Relaxed structures from a DFT study of an adlayer of dmap on Al-terminated NiAl(100)

They can include metastable forms and reference structures, such as a clean host or a free molecule. Learned potentials proposed many of the starting structures, and made any amorphous part.

A slab (Al72C35H84N7Ni54O7), relaxed in rev-vdW-DF2 with the first 72 atoms held:
259
Lattice="12.2214 0 0 0 12.2214 0 0 0 30" pbc="T T F"
Al 2.037 0 6
Al 6.111 0 6
Al 10.184 0 6
Al 0 2.037 6
Al 4.074 2.037 6
Al 8.148 2.037 6
Al 2.037 4.074 6
Al 6.111 4.074 6
Al 10.184 4.074 6
Al 0 6.111 6
Al 4.074 6.111 6
Al 8.148 6.111 6
Al 2.037 8.148 6
Al 6.111 8.148 6
Al 10.184 8.148 6
Al 0 10.184 6
Al 4.074 10.184 6
Al 8.148 10.184 6
Ni 0 0 7.44
Ni 4.074 0 7.44
Ni 8.148 0 7.44
Ni 2.037 2.037 7.44
Ni 6.111 2.037 7.44
Ni 10.184 2.037 7.44
Ni 0 4.074 7.44
Ni 4.074 4.074 7.44
Ni 8.148 4.074 7.44
Ni 2.037 6.111 7.44
Ni 6.111 6.111 7.44
Ni 10.184 6.111 7.44
Ni 0 8.148 7.44
Ni 4.074 8.148 7.44
Ni 8.148 8.148 7.44
Ni 2.037 10.184 7.44
Ni 6.111 10.184 7.44
Ni 10.184 10.184 7.44
Al 2.037 0 8.881
Al 6.111 0 8.881
Al 10.184 0 8.881
Al 0 2.037 8.881
Al 4.074 2.037 8.881
Al 8.148 2.037 8.881
Al 2.037 4.074 8.881
Al 6.111 4.074 8.881
Al 10.184 4.074 8.881
Al 0 6.111 8.881
Al 4.074 6.111 8.881
Al 8.148 6.111 8.881
Al 2.037 8.148 8.881
Al 6.111 8.148 8.881
Al 10.184 8.148 8.881
Al 0 10.184 8.881
Al 4.074 10.184 8.881
Al 8.148 10.184 8.881
Ni 0 0 10.321
Ni 4.074 0 10.321
Ni 8.148 0 10.321
Ni 2.037 2.037 10.321
Ni 6.111 2.037 10.321
Ni 10.184 2.037 10.321
Ni 0 4.074 10.321
Ni 4.074 4.074 10.321
Ni 8.148 4.074 10.321
Ni 2.037 6.111 10.321
Ni 6.111 6.111 10.321
Ni 10.184 6.111 10.321
Ni 0 8.148 10.321
Ni 4.074 8.148 10.321
Ni 8.148 8.148 10.321
Ni 2.037 10.184 10.321
Ni 6.111 10.184 10.321
Ni 10.184 10.184 10.321
Al 10.198 4.079 11.746
Al 8.151 6.125 11.748
Al 2.009 8.11 11.731
Al 6.127 8.163 11.747
Al 4.098 10.225 11.737
Al 12.203 10.171 11.743
Al 10.19 12.188 11.749
Al 2.089 0.032 11.766
Al 6.13 0.027 11.799
Al 4.089 2.033 11.835
Al 8.132 2.032 11.762
Al 0.026 2.066 11.773
Al 6.08 4.047 11.771
Al 2.042 4.054 11.809
Al 4.036 6.101 11.764
Al 12.215 6.073 11.776
Al 10.136 8.177 11.779
Al 8.16 10.181 11.823
Ni 0.023 0.008 13.073
Ni 6.128 6.104 13.085
Ni 12.142 8.119 13.139
Ni 2.112 10.167 13.119
Ni 10.169 2.014 13.179
Ni 8.098 4.036 13.205
Ni 10.148 6.161 13.23
Ni 3.999 8.228 13.167
Ni 6.079 10.201 13.206
Ni 8.237 0.056 13.274
Ni 2.086 2.047 13.418
Ni 6.172 2.078 13.425
Ni 0.043 4.051 13.398
Ni 4.06 4.052 13.364
Ni 1.963 6.027 13.364
Ni 4.152 12.217 13.402
Ni 8.188 8.148 13.464
Ni 10.172 10.137 13.491
Al 10.163 4.072 14.458
Al 4.099 6.198 14.495
Al 1.951 8.131 14.478
Al 6.029 8.133 14.482
Al 0.126 10.187 14.494
Al 10.315 0.016 14.606
Al 12.173 1.918 14.623
Al 8.096 6.018 14.58
Al 12.122 6.18 14.643
Al 2.01 12.155 14.555
Al 2.039 4.046 14.74
Al 6.117 4.24 14.695
Al 10.264 8.082 14.738
Al 4.02 10.159 14.703
Al 8.082 10.228 14.694
Al 6.247 12.177 14.658
Al 4.164 2.023 14.757
Al 8.205 2.096 14.795
O 11.389 0.778 16.023
O 7.133 5.278 16.092
O 7.205 11.201 16.08
O 11.18 7.07 16.201
O 3.611 10.289 16.442
O 4.395 2.491 16.464
O 8.375 1.996 16.556
H 8.265 7.766 16.704
H 1.621 1.939 16.828
H 6.087 6.925 16.816
H 2.086 8.962 16.809
H 5.763 9.937 16.812
H 5.095 0.093 16.876
H 12.065 3.535 16.902
N 1.918 3.987 16.858
H 9.314 4.394 16.912
H 0.229 5.266 16.868
H 4.259 7.751 16.928
H 11.959 9.676 16.939
H 8.949 0.079 17.038
H 2.459 6.006 17.035
H 3.818 4.851 17.054
H 10.205 11.024 17.052
C 6.856 6.208 17.184
C 6.443 10.702 17.224
C 0.538 4.299 17.276
C 2.967 9.425 17.341
C 10.976 0.743 17.417
C 2.797 5.03 17.411
H 8.996 6.305 17.393
H 0.613 7.439 17.405
H 10.317 9.148 17.413
C 2.181 2.648 17.459
C 8.133 6.971 17.455
C 11.734 7.569 17.456
C 9.862 11.952 17.527
H 3.508 1.057 17.65
C 3.622 2.162 17.584
C 11.391 9.024 17.625
H 10.625 1.748 17.675
C 8.188 2.733 17.746
H 7.171 3.159 17.721
C 5.619 11.855 17.729
C 3.863 8.291 17.803
H 8.286 9.773 17.797
C 9.215 3.855 17.867
H 10.201 3.452 18.14
H 2.031 11.162 18.1
H 6.245 0.398 18.196
H 0.822 0.786 18.19
H 5.256 5.192 18.154
C 7.31 9.967 18.267
C 12.069 0.339 18.427
H 0.495 4.34 18.375
C 6.267 5.511 18.423
H 8.102 7.451 18.436
H 3.285 7.58 18.409
H 4.703 8.654 18.412
H 6.837 8.98 18.442
H 4.846 11.505 18.42
H 12.203 11.474 18.376
H 1.737 2.646 18.468
H 2.76 5.014 18.512
C 2.352 10.203 18.524
H 8.931 4.574 18.646
H 11.133 5.738 18.553
H 9.619 11.745 18.575
H 6.821 4.597 18.678
C 11.173 6.835 18.699
H 11.581 9.332 18.663
H 10.138 7.169 18.828
H 7.71 0.931 18.892
H 5.357 2.289 18.85
C 4.313 2.62 18.866
H 1.444 9.665 18.868
C 8.275 1.859 19.03
H 4.32 3.706 18.977
H 9.317 1.546 19.214
H 1.57 6.715 19.223
H 2.999 0.315 19.465
H 11.93 2.773 19.589
N 6.177 6.388 19.61
H 9.581 9.954 19.571
N 7.565 10.59 19.578
H 4.074 6.297 19.737
N 3.228 10.465 19.676
N 11.614 0.705 19.775
H 3.822 2.202 19.758
N 11.879 7.208 19.93
H 8.26 6.252 20.006
H 5.512 10.838 20.047
C 0.934 6.542 20.098
N 7.766 2.554 20.237
H 0.828 5.44 20.247
C 8.693 9.917 20.212
C 12.138 1.949 20.288
H 3.345 8.464 20.334
H 11.355 10.916 20.329
C 3.024 11.782 20.258
C 4.956 6.152 20.371
H 8.466 8.848 20.425
H 6.141 1.22 20.466
H 1.015 1.922 20.48
H 9.512 3.725 20.511
C 7.298 6.18 20.527
C 6.424 10.419 20.476
H 6.23 9.339 20.674
C 3.108 9.46 20.721
H 4.914 5.126 20.805
H 2.085 11.858 20.84
C 11.561 11.89 20.789
H 3.856 12.025 20.942
H 7.247 5.18 21.003
H 1.45 6.949 20.981
H 10.116 7.567 21.023
C 6.938 1.681 21.062
C 8.846 3.059 21.075
C 11.051 6.998 21.108
H 11.645 2.196 21.24
H 4.902 6.87 21.205
H 2.08 9.433 21.153
H 8.926 10.405 21.171
H 10.793 5.924 21.266
H 7.276 6.948 21.317
H 6.637 10.913 21.437
H 0.274 11.791 21.379
H 7.531 0.861 21.529
H 9.46 2.228 21.493
H 3.814 9.686 21.535
H 10.746 12.108 21.503
H 6.474 2.268 21.872
H 8.432 3.626 21.924
H 11.59 7.349 22.002

A slab (Al72C35H84N7Ni54O7), relaxed in rev-vdW-DF2 with the first 72 atoms held:
259
Lattice="12.2214 0 0 0 12.2214 0 0 0 30" pbc="T T F"
Al 2.037 0 6
Al 6.111 0 6
Al 10.184 0 6
Al 0 2.037 6
Al 4.074 2.037 6
Al 8.148 2.037 6
Al 2.037 4.074 6
Al 6.111 4.074 6
Al 10.184 4.074 6
Al 0 6.111 6
Al 4.074 6.111 6
Al 8.148 6.111 6
Al 2.037 8.148 6
Al 6.111 8.148 6
Al 10.184 8.148 6
Al 0 10.184 6
Al 4.074 10.184 6
Al 8.148 10.184 6
Ni 0 0 7.44
Ni 4.074 0 7.44
Ni 8.148 0 7.44
Ni 2.037 2.037 7.44
Ni 6.111 2.037 7.44
Ni 10.184 2.037 7.44
Ni 0 4.074 7.44
Ni 4.074 4.074 7.44
Ni 8.148 4.074 7.44
Ni 2.037 6.111 7.44
Ni 6.111 6.111 7.44
Ni 10.184 6.111 7.44
Ni 0 8.148 7.44
Ni 4.074 8.148 7.44
Ni 8.148 8.148 7.44
Ni 2.037 10.184 7.44
Ni 6.111 10.184 7.44
Ni 10.184 10.184 7.44
Al 2.037 0 8.881
Al 6.111 0 8.881
Al 10.184 0 8.881
Al 0 2.037 8.881
Al 4.074 2.037 8.881
Al 8.148 2.037 8.881
Al 2.037 4.074 8.881
Al 6.111 4.074 8.881
Al 10.184 4.074 8.881
Al 0 6.111 8.881
Al 4.074 6.111 8.881
Al 8.148 6.111 8.881
Al 2.037 8.148 8.881
Al 6.111 8.148 8.881
Al 10.184 8.148 8.881
Al 0 10.184 8.881
Al 4.074 10.184 8.881
Al 8.148 10.184 8.881
Ni 0 0 10.321
Ni 4.074 0 10.321
Ni 8.148 0 10.321
Ni 2.037 2.037 10.321
Ni 6.111 2.037 10.321
Ni 10.184 2.037 10.321
Ni 0 4.074 10.321
Ni 4.074 4.074 10.321
Ni 8.148 4.074 10.321
Ni 2.037 6.111 10.321
Ni 6.111 6.111 10.321
Ni 10.184 6.111 10.321
Ni 0 8.148 10.321
Ni 4.074 8.148 10.321
Ni 8.148 8.148 10.321
Ni 2.037 10.184 10.321
Ni 6.111 10.184 10.321
Ni 10.184 10.184 10.321
Al 2.095 0.031 11.723
Al 6.082 4.07 11.745
Al 2.002 8.116 11.748
Al 4.131 10.225 11.741
Al 12.205 10.152 11.74
Al 6.154 0.019 11.782
Al 8.129 2.006 11.787
Al 0.028 2.077 11.757
Al 4.098 2.052 11.805
Al 2.017 4.08 11.811
Al 10.194 4.067 11.776
Al 4.027 6.123 11.761
Al 8.155 6.134 11.756
Al 12.187 6.062 11.799
Al 10.125 8.138 11.797
Al 6.124 8.188 11.763
Al 8.163 10.174 11.85
Al 10.176 12.168 11.756
Ni 0.062 12.215 13.023
Ni 10.194 1.993 13.136
Ni 6.117 6.114 13.071
Ni 12.111 8.105 13.135
Ni 2.145 10.202 13.13
Ni 8.109 4.081 13.186
Ni 3.994 8.286 13.183
Ni 2.096 2.071 13.337
Ni 4.052 4.083 13.349
Ni 10.098 6.02 13.348
Ni 4.133 12.213 13.285
Ni 6.12 2.213 13.397
Ni 1.93 6.051 13.362
Ni 8.159 8.156 13.443
Ni 6.124 10.229 13.356
Ni 8.325 12.136 13.44
Ni 12.153 4.09 13.531
Ni 10.16 10.089 13.505
Al 6.2 0.094 14.5
Al 4.07 6.236 14.475
Al 6.004 8.115 14.493
Al 1.947 8.162 14.505
Al 0.136 10.157 14.483
Al 2.026 12.186 14.477
Al 0.016 1.944 14.556
Al 8.197 2.029 14.643
Al 8.024 6.068 14.642
Al 10.436 12.208 14.593
Al 4.117 2.013 14.705
Al 10.057 3.915 14.666
Al 2.05 4.071 14.698
Al 6.093 4.264 14.671
Al 12.113 6.212 14.693
Al 10.216 8.042 14.737
Al 4.062 10.214 14.749
Al 8.094 10.157 14.893
O 11.649 0.781 15.955
O 9.179 2.781 16.131
O 6.98 5.263 16.123
O 11.174 7.156 16.206
O 4.248 2.153 16.473
O 3.886 10.39 16.499
H 1.227 2.165 16.708
O 8.073 10.119 16.669
H 9.187 0.47 16.83
N 2.105 4.047 16.793
H 0.01 4.325 16.84
H 7.48 7.964 16.817
H 3.207 7.805 16.895
H 11.763 9.848 16.893
H 5.585 11.753 16.907
H 4.181 4.25 17.041
H 9.827 5.14 17.016
H 1 5.82 16.98
H 5.548 6.503 16.985
H 10.21 11.255 17.018
H 7.226 0.261 17.052
H 3.249 5.788 17.084
H 2.926 0.761 17.207
C 11.249 0.864 17.338
C 1.983 2.665 17.329
H 7.725 3.695 17.256
C 0.914 4.766 17.277
C 6.518 6.051 17.279
C 10.003 0.033 17.417
C 3.265 1.806 17.407
C 8.729 3.304 17.427
C 3.265 4.733 17.388
H 0.578 7.735 17.38
C 11.69 7.753 17.435
H 10.14 9.251 17.371
H 2.082 9.932 17.383
H 8.548 6.727 17.491
C 7.532 7.142 17.543
C 6.504 11.795 17.515
H 11.073 1.926 17.572
C 11.221 9.176 17.58
C 3.175 9.841 17.587
H 6.313 9.662 17.659
C 7.131 10.413 17.685
C 9.678 4.402 17.822
C 3.501 8.376 17.792
H 4.583 8.238 17.945
H 10.654 3.961 18.077
H 1.031 0.698 18.272
H 1.573 2.756 18.346
H 0.086 11.446 18.299
C 0.011 0.316 18.4
H 7.965 1.486 18.352
H 5.61 4.385 18.39
H 0.876 4.705 18.378
H 9.663 12.135 18.443
H 3.185 4.666 18.483
H 11.371 5.893 18.543
H 7.37 7.554 18.545
H 6.217 12.209 18.493
C 8.65 2.302 18.602
C 6.339 5.196 18.558
H 11.406 9.504 18.614
H 9.313 4.933 18.71
C 11.2 6.971 18.666
H 10.111 7.118 18.725
H 2.972 7.983 18.671
H 3.064 11.667 18.721
C 3.848 1.851 18.816
H 9.635 1.876 18.819
H 7.281 4.694 18.791
C 3.541 10.671 18.83
H 4.627 10.82 18.819
H 4.688 1.153 18.889
H 4.204 2.861 19.061
H 8.483 9.407 19.067
C 7.843 10.318 19.055
H 8.514 11.177 19.143
H 3.971 6.314 19.349
H 1.484 6.676 19.486
H 1.345 9.267 19.532
H 3.101 1.563 19.57
H 6.185 2.344 19.623
H 5.763 8.729 19.619
N 11.698 0.69 19.721
N 6.007 6.003 19.743
N 8.17 2.955 19.84
H 0.359 2.6 19.874
N 11.797 7.447 19.919
H 10.759 11.042 19.993
N 3.204 10.09 20.131
C 4.623 5.999 20.168
N 6.961 10.363 20.222
H 1.266 10.932 20.172
C 0.748 6.681 20.302
C 1.768 9.95 20.278
C 6.988 2.293 20.364
C 0.226 1.679 20.464
H 10.089 3.568 20.46
H 4.28 5.003 20.541
C 6.362 9.062 20.472
H 7.162 1.224 20.611
H 0.501 5.621 20.556
H 7.937 5.842 20.574
C 11.161 11.873 20.586
H 9.981 8.138 20.722
H 7.15 8.306 20.664
H 1.231 1.324 20.789
C 9.196 3.068 20.862
C 6.883 5.766 20.879
H 4.488 6.726 20.985
C 10.836 7.508 21.009
H 4.773 11.167 21.028
H 10.335 0.065 21.191
H 1.227 7.137 21.181
C 3.707 10.957 21.191
H 3.165 11.932 21.226
H 9.512 2.08 21.267
H 6.641 2.794 21.281
H 10.446 6.505 21.303
H 5.7 9.108 21.349
H 1.526 9.55 21.276
H 11.902 11.454 21.296
H 8.157 11.756 21.257
H 11.888 1.954 21.371
H 6.731 4.774 21.351
C 7.696 10.772 21.41
H 8.817 3.67 21.703
H 6.692 6.526 21.652
H 8.504 10.05 21.679
H 11.311 7.957 21.896
H 3.573 10.468 22.17
H 7.008 10.839 22.268

A slab (Al72C40H96N8Ni54O8), relaxed in rev-vdW-DF2 with the first 72 atoms held:
278
Lattice="12.2214 0 0 0 12.2214 0 0 0 30" pbc="T T F"
Al 2.037 0 6
Al 6.111 0 6
Al 10.184 0 6
Al 0 2.037 6
Al 4.074 2.037 6
Al 8.148 2.037 6
Al 2.037 4.074 6
Al 6.111 4.074 6
Al 10.184 4.074 6
Al 0 6.111 6
Al 4.074 6.111 6
Al 8.148 6.111 6
Al 2.037 8.148 6
Al 6.111 8.148 6
Al 10.184 8.148 6
Al 0 10.184 6
Al 4.074 10.184 6
Al 8.148 10.184 6
Ni 0 0 7.44
Ni 4.074 0 7.44
Ni 8.148 0 7.44
Ni 2.037 2.037 7.44
Ni 6.111 2.037 7.44
Ni 10.184 2.037 7.44
Ni 0 4.074 7.44
Ni 4.074 4.074 7.44
Ni 8.148 4.074 7.44
Ni 2.037 6.111 7.44
Ni 6.111 6.111 7.44
Ni 10.184 6.111 7.44
Ni 0 8.148 7.44
Ni 4.074 8.148 7.44
Ni 8.148 8.148 7.44
Ni 2.037 10.184 7.44
Ni 6.111 10.184 7.44
Ni 10.184 10.184 7.44
Al 2.037 0 8.881
Al 6.111 0 8.881
Al 10.184 0 8.881
Al 0 2.037 8.881
Al 4.074 2.037 8.881
Al 8.148 2.037 8.881
Al 2.037 4.074 8.881
Al 6.111 4.074 8.881
Al 10.184 4.074 8.881
Al 0 6.111 8.881
Al 4.074 6.111 8.881
Al 8.148 6.111 8.881
Al 2.037 8.148 8.881
Al 6.111 8.148 8.881
Al 10.184 8.148 8.881
Al 0 10.184 8.881
Al 4.074 10.184 8.881
Al 8.148 10.184 8.881
Ni 0 0 10.321
Ni 4.074 0 10.321
Ni 8.148 0 10.321
Ni 2.037 2.037 10.321
Ni 6.111 2.037 10.321
Ni 10.184 2.037 10.321
Ni 0 4.074 10.321
Ni 4.074 4.074 10.321
Ni 8.148 4.074 10.321
Ni 2.037 6.111 10.321
Ni 6.111 6.111 10.321
Ni 10.184 6.111 10.321
Ni 0 8.148 10.321
Ni 4.074 8.148 10.321
Ni 8.148 8.148 10.321
Ni 2.037 10.184 10.321
Ni 6.111 10.184 10.321
Ni 10.184 10.184 10.321
Al 8.142 2.03 11.726
Al 6.112 4.057 11.731
Al 10.221 4.108 11.735
Al 4.04 6.104 11.712
Al 6.119 8.17 11.721
Al 4.064 10.212 11.747
Al 0.024 2.013 11.762
Al 4.069 2.026 11.808
Al 2.042 4.047 11.771
Al 8.168 6.135 11.754
Al 12.199 6.11 11.765
Al 1.965 8.154 11.784
Al 10.163 8.194 11.821
Al 8.194 10.198 11.8
Al 12.195 10.169 11.789
Al 2.075 12.216 11.803
Al 6.106 12.217 11.782
Al 10.221 12.181 11.783
Ni 6.066 6.171 13.029
Ni 8.199 4.012 13.145
Ni 3.981 8.116 13.142
Ni 0.089 0.014 13.217
Ni 8.219 0.099 13.247
Ni 10.153 2.032 13.162
Ni 4.081 4.102 13.231
Ni 6.183 10.139 13.165
Ni 6.182 2.036 13.298
Ni 0.091 3.929 13.273
Ni 2.079 6.113 13.296
Ni 2.04 10.178 13.324
Ni 4.012 0.075 13.425
Ni 10.074 6.299 13.355
Ni 8.125 8.195 13.429
Ni 12.117 8.158 13.377
Ni 2.041 1.925 13.478
Ni 10.1 10.086 13.559
Al 10.223 4.13 14.426
Al 12.174 6.056 14.414
Al 4.141 10.148 14.445
Al 6.155 4.158 14.476
Al 8.013 6.032 14.515
Al 6.001 8.091 14.546
Al 0.001 10.218 14.533
Al 10.262 0.04 14.611
Al 2.075 4.054 14.583
Al 4.186 6.153 14.582
Al 6.146 12.18 14.561
Al 12.13 1.949 14.662
Al 4.181 2.12 14.668
Al 2.01 8.127 14.694
Al 8.057 10.306 14.704
Al 8.168 2.139 14.767
Al 2.087 12.12 14.987
Al 10.024 8.106 15.059
O 11.156 1.007 16.035
O 5.256 7.037 15.981
O 7.096 11.322 16.004
O 4.442 2.75 16.312
O 2.345 7.975 16.446
O 8.258 2.229 16.548
H 0.457 5.599 16.509
N 1.997 4.179 16.615
H 2.773 6.149 16.612
H 6.667 9.137 16.612
H 12.117 3.945 16.724
H 8.607 4.96 16.712
H 1.68 2.125 16.835
H 3.98 4.803 16.784
O 9.795 8.251 16.841
O 2.102 12.208 16.811
H 4.956 0.35 16.897
C 0.673 4.652 17.029
H 7.514 7.631 16.953
H 0.91 9.819 16.989
H 4.262 10.91 16.998
C 2.984 5.168 17.053
H 11.743 8.727 17.127
H 3.12 9.574 17.132
H 10.42 10.927 17.062
H 6.421 1.302 17.173
C 2.238 2.917 17.346
H 10.814 5.906 17.344
C 5.429 7.54 17.339
C 6.724 8.295 17.317
C 10.84 0.812 17.449
H 6.798 3.413 17.449
H 0.909 6.919 17.447
C 6.681 11.414 17.387
C 5.859 0.431 17.515
C 3.692 2.494 17.475
H 4.574 8.197 17.548
H 9.809 1.162 17.556
H 3.601 1.413 17.582
C 7.859 3.117 17.596
C 8.729 4.343 17.619
C 1.472 7.845 17.562
C 0.484 8.994 17.576
H 6.055 10.544 17.62
H 12.069 11.332 17.603
H 9.781 4.029 17.692
C 3.525 10.443 17.659
C 11.011 11.567 17.737
H 8.539 0.013 17.945
H 11.753 2.663 17.854
H 6.277 5.697 18.047
C 2.446 11.453 17.978
H 0.66 4.853 18.113
H 2.894 5.257 18.14
H 8.71 7.025 18.101
C 9.682 7.545 18.083
H 8.459 10.473 18.095
H 0.549 1.262 18.247
C 11.752 1.673 18.315
C 10.742 6.487 18.271
H 6.999 8.673 18.307
H 1.546 10.918 18.308
C 7.903 11.409 18.279
H 1.825 3.031 18.362
C 5.526 6.431 18.39
H 8.478 4.97 18.487
H 4.569 5.899 18.453
H 11.712 6.903 18.535
H 5.562 0.56 18.561
H 0.278 9.366 18.588
H 4.029 10.113 18.577
C 4.384 3.022 18.724
H 4.542 4.1 18.718
H 3.206 7.197 18.653
H 5.374 2.572 18.812
H 10.707 11.319 18.76
C 2.245 7.645 18.899
H 7.479 1.453 18.951
H 9.103 2.144 19.039
C 8.033 2.391 18.956
H 3.803 0.551 19.088
H 10.465 5.812 19.092
H 10.501 9.264 19.089
C 2.842 0.055 19.237
C 9.691 8.544 19.267
H 8.745 9.109 19.256
H 2.096 0.855 19.424
H 2.469 8.616 19.375
H 3.804 2.769 19.627
H 11.498 3.999 19.578
H 4.939 8.763 19.644
N 11.338 1.891 19.715
N 5.935 6.894 19.724
N 7.581 11.641 19.69
N 1.531 6.743 19.831
H 5.723 10.66 19.796
H 3.035 5.242 19.958
H 9.31 0.526 20.118
N 7.627 3.133 20.163
H 0.744 3.186 20.215
C 11.852 3.166 20.2
H 6.612 4.956 20.214
H 1.269 10.335 20.208
H 9.415 4.24 20.333
H 8.515 6.405 20.253
C 5.113 7.932 20.333
H 0.111 8.22 20.274
H 7.105 9.632 20.285
C 6.702 10.663 20.294
H 11.633 12.083 20.26
N 3.067 11.427 20.414
H 5.995 1.84 20.505
H 9.465 11.013 20.497
C 8.769 11.87 20.49
C 2.313 5.777 20.585
C 6.003 5.766 20.642
N 9.923 7.931 20.576
C 11.781 0.871 20.656
H 4.131 7.569 20.683
C 0.689 7.445 20.778
H 0.632 0.988 20.907
H 5.002 5.348 20.878
C 8.735 3.644 20.951
H 1.627 5.031 21.019
C 8.834 7.1 21.036
C 1.927 10.729 20.991
H 4.706 0.35 21.07
C 6.737 2.413 21.064
H 11.512 3.337 21.233
H 12.189 6.748 21.23
H 5.642 8.322 21.217
H 7.943 7.698 21.328
H 11.04 9.58 21.288
H 6.531 10.938 21.348
H 9.319 2.826 21.425
H 2.87 6.228 21.435
H 8.476 12.063 21.535
C 3.77 12.151 21.459
H 11.21 0.959 21.597
H 6.445 6.094 21.596
H 1.284 7.913 21.596
C 10.272 8.87 21.628
H 2.293 9.877 21.585
H 7.28 1.707 21.728
H 6.204 3.132 21.712
H 1.32 11.365 21.668
H 8.347 4.288 21.755
H 3.165 0.764 21.887
H 9.16 6.521 21.916
H 9.402 9.456 21.996
H 4.018 11.463 22.282
H 10.678 8.313 22.49
